Crystal  System  Method  Remark  Mean length of the Si-Ge bonds to the surface [Å]  Mean Bader charge of a molecule's largest adsorbed fragment [e]  Change in the cell's dipole moment from the uninhibited surface (positive if its positive end points outward) [e Å]
germanium (100) surface, 2×1 dimer reconstruction, with one hydrogen atom on each dimer atom  full inhibitor layer of (dimethylamino)trimethylsilane (bound by SiMe3(NMe2) + H* → SiC3H9* + C2H7N), 1.28 nm² supercell, coverage of 3.1 molecules/nm²  r²SCAN+rVV10  the full layer is unfavourable at 200 °C and 100 Pa; this layer may not form  2.40  0.26  0.63